Within DFT-PBEsol, L10 TiRh ((001) in-plane biaxial strain of +2%) (remark: doubtful) is found to have an energy difference ΔE with respect to the unstrained lattice of 6.175 meV per atom.
Within SCAN+rVV10, Cd4SSe2Te [I-42m] is found to have a calculated smallest direct gap of 0.973 eV.